Calculated properties

With PBEsol, we obtain for the (11-20) surface of AlBN2 [R3m] (7.1 Å film) a surface formation energy of 1.45 J m-2. Calculations on a GeLaRh(11-20) slab [P6₃/mmc] (4.2 Å film) with PBEsol yield a surface formation energy of 1.25 J m-2. Calculations on the (110) surface of ZrNbMn2 [P4/mmm] (8.7 Å film) with optPBE-vdW (remark: doubtful: it includes the strain energy of another functional's geometry) yield a surface formation energy of 2.26 J m-2. Calculations on an AuIn₄Ni₂(10-11) slab [R-3m] (3.6 Å film) with HSE06 (remark: doubtful: it includes the strain energy of another functional's geometry) yield a surface formation energy of 0.78 J m-2. Calculations on an AgBiMg(1 1 0) slab [F-43m] (11.7 Å film) with PET-OMat-S (machine-learned potential) yield a surface formation energy of 0.45 J m-2. With SevenNet-l3i5 (machine-learned potential), we obtain for a Hf₃N₄Zr₂(1 1 0) slab [C2/m] (6.0 Å film) a surface formation energy of 1.88 J m-2. With PBEsol, we obtain for the (110) surface of Nb2CrRu [P4/mmm] (6.6 Å film) a surface formation energy of 2.90 J m-2. With SevenNet-l3i5 (machine-learned potential), we obtain for the (100) surface of NiAu2In [I4/mmm] (4.0 Å film) a surface formation energy of 0.82 J m-2. With r2SCAN, we obtain for a L10 IrV(1 0 1) slab [P4/mmm] (17.4 Å film) a surface formation energy of 2.23 J m-2. With HSE06, we obtain for a Ni₃Sb₂Sn₂(0 1 0) slab [Cm] (4.0 Å film) (remark: doubtful: it includes the strain energy of another functional's geometry) a surface formation energy of 0.92 J m-2. With HSE06, we obtain for an AuLa₃S₆(1 1 0) slab [P-1] (3.6 Å film) a surface formation energy of 0.50 J m-2. In experiments on Co (Fm-3m), the mean surface energy is 1.95 J/m² (solid-vapour, near melting point). With PBEsol, we obtain for a (0001)-oriented surface of cobalt (Co) [P6/mmm] (8.0 Å film) a surface formation energy of 2.70 J m-2.